[optPBE-vdW] Zr3PO (space group R3), R3 ordered phase, 62% dissimilar pairs (remark: doubtful: it includes the strain energy of another functional's geometry): energy relative to the R-3 order with 25% unlike pairs = 34.10 meV/atom
[vdW-DF-C09] NiGeO3 (space group R-3), R-3 ordered phase, 62% dissimilar pairs (remark: not the ground state; doubtful: it includes the strain energy of another functional's geometry): energy relative to the R-3 order with 25% unlike pairs = 116.4 meV/atom
[HSE06] MgGeO3 (space group R3), R3 order with 88% unlike pairs: energy relative to the R-3 order with 25% unlike pairs = 77.55 meV/atom
[rigid-ion Morse (force field)] NiTiO3 (space group R32), R32 ordered phase, 75% dissimilar pairs: energy relative to the R-3 order with 25% unlike pairs = 1.668 meV/atom